{"formula": "Hf₃Ta₂NbC₆", "sg": "P1̄", "case": "neutral carbon vacancy (VC) (next to 3 Hf, 2 Nb and 1 Ta), 24-atom supercell, elemental reference states", "xc": "r2SCAN", "defect formation energy [eV]": 1.4}
{"formula": "Ba₅Pd₂Bi", "sg": "Fmmm", "case": "neutral barium vacancy (VBa) (14-fold site), 32-atom supercell, elemental reference states", "xc": "PET-OMAD-S (machine-learned potential)", "defect formation energy [eV]": 0.3}
{"formula": "Al₃B₂As₅", "sg": "Cm", "case": "neutral arsenic vacancy (VAs) (next to 1 B), 30-atom supercell, elemental reference states", "xc": "r2SCAN+rVV10", "remark": "doubtful: it includes the strain energy of another functional's geometry", "defect formation energy [eV]": 3.6}
{"formula": "InGaAlAs₃", "sg": "P3m1", "case": "neutral aluminum vacancy (VAl), 24-atom supercell, elemental reference states", "xc": "LDA", "remark": "doubtful", "defect formation energy [eV]": 3.6}
{"formula": "orthorhombic BaH₄P₂O₈", "case": "neutral hydrogen vacancy (VH) (site 2 of 2), 60-atom supercell, elemental reference states", "xc": "r2SCAN", "defect formation energy [eV]": 3.0}
{"formula": "Ba5LaO6", "sg": "C2/m", "case": "neutral Ba vacancy (site 3 of 3), 36-atom cell, from the pure elements", "xc": "r2SCAN+D3(BJ)-ATM", "remark": "doubtful: it includes the strain energy of another functional's geometry", "defect formation energy [eV]": 1.4}
{"formula": "Ti3CoS6", "sg": "R-3", "case": "neutral Co-on-S antisite, 30-atom cell, from the pure elements", "xc": "HSE06", "remark": "doubtful: it includes the strain energy of another functional's geometry", "defect formation energy [eV]": -1.0}
{"formula": "Au₃Ag₂In₄", "sg": "P3m1", "case": "neutral antisite silver on the gold sublattice (AgAu) (next to 1 Ag and 7 In), 36-atom supercell, elemental reference states", "xc": "rMS-RPBEl", "remark": "doubtful: it includes the strain energy of another functional's geometry", "defect formation energy [eV]": 0.7}
{"formula": "CaCu₂Sb₂O₄Se₂", "sg": "I4/mmm", "case": "neutral antisite copper on the antimony sublattice (CuSb), 44-atom supercell, elemental reference states", "xc": "HSE06+D3(BJ)", "remark": "doubtful: it includes the strain energy of another functional's geometry", "defect formation energy [eV]": 3.7}
{"formula": "Ge₃Si₈C", "sg": "Cm", "case": "neutral germanium vacancy (VGe) (next to 2 Ge and 2 Si), 36-atom supercell, elemental reference states", "xc": "LDA", "remark": "doubtful: it includes the strain energy of another functional's geometry", "defect formation energy [eV]": 1.8}
{"formula": "TaW₄MoN₆", "sg": "P3m1", "case": "neutral nitrogen vacancy (VN) (site 3 of 6), 48-atom supercell, elemental reference states", "xc": "HSE06", "remark": "doubtful: it includes the strain energy of another functional's geometry", "defect formation energy [eV]": 0.7}
{"formula": "YZr₂Pd₉", "sg": "P4/mmm", "case": "neutral antisite zirconium on the palladium sublattice (ZrPd) (site 1 of 4), 24-atom supercell, elemental reference states", "xc": "vdW-DF-cx", "remark": "doubtful: it includes the strain energy of another functional's geometry", "defect formation energy [eV]": 3.0}
{"formula": "SrCa₄Ag₂", "sg": "P2₁/m", "case": "neutral strontium vacancy (VSr), 28-atom supercell, elemental reference states", "xc": "HSE06", "remark": "doubtful: it includes the strain energy of another functional's geometry", "defect formation energy [eV]": 1.3}
{"formula": "Y₃Sc₂", "sg": "R3̄m", "case": "neutral yttrium vacancy (VY) (next to 3 Sc and 9 Y), yttrium-rich, 35 atoms/cell", "xc": "HSE06", "remark": "doubtful: it includes the strain energy of another functional's geometry", "defect formation energy [eV]": 1.7}
{"formula": "HfTi₂Zn₃", "sg": "P4/mmm", "case": "neutral antisite hafnium on the titanium sublattice (HfTi), 24-atom supercell, elemental reference states", "xc": "PET-OMat-S (machine-learned potential)", "defect formation energy [eV]": 0.1}
{"formula": "VSiSb", "sg": "P4/nmm", "case": "neutral nitrogen interstitial (Nᵢ), 24-atom supercell, elemental reference states", "xc": "r2SCAN", "defect formation energy [eV]": 1.9}